DFT results

[RPBE//r2SCAN+rVV10] clean Si(001)-2×1, with its top layer of P, neutral Sn atom on Si's site, lateral cell size 2.36 nm² (remark: r2SCAN+rVV10 missed its lab check): segregation energy from the ninth atomic layer to the second atomic layer (negative if favourable) = -0.57 eV, segregation energy from the ninth atomic layer to the third atomic layer (between the dimer rows) (negative if favourable) = -0.48 eV, segregation energy from the ninth atomic layer to the fourth atomic layer (between the dimer rows) (negative if favourable) = -0.33 eV, segregation energy from the ninth atomic layer to the fourth atomic layer (under a dimer row) (negative if favourable) = 0.26 eV, segregation energy from the ninth atomic layer to the sixth atomic layer (negative if favourable) = -0.02 eV